r²SCAN with HSE06 band edges gives Sn_Sb in BaSb2B2O7 [No. 155] a unpaired electrons (charge +1) of 0.00, a unpaired electrons (charge 0) of 1 and a unpaired electrons (charge -1) of 0.00.
r²SCAN with HSE06 band edges predicts that S on Zn's site in CdZnS2 [Pna21] has a unpaired electrons (charge +2) of 0.00, a unpaired electrons (charge +1) of 1, a unpaired electrons (charge 0) of 0.00, a unpaired electrons (charge -1) of 1 and a unpaired electrons (charge -2) of 0.00.
r²SCAN+rVV10 with HSE06 band edges predicts that F_Se in GeSeS [No. 14] has a unpaired electrons (charge +1) of 0.00, a unpaired electrons (charge 0) of 1 and a unpaired electrons (charge -1) of 0.00.
r²SCAN with HSE06 band edges predicts that Pb_Bi in Bi3InMo2O12 (bismuth indium molybdenum oxide) [No. 15] (site 4e at 0 0.16 0.25) has a unpaired electrons (charge +1) of 0.00, a unpaired electrons (charge 0) of 1 and a unpaired electrons (charge -1) of 0.00.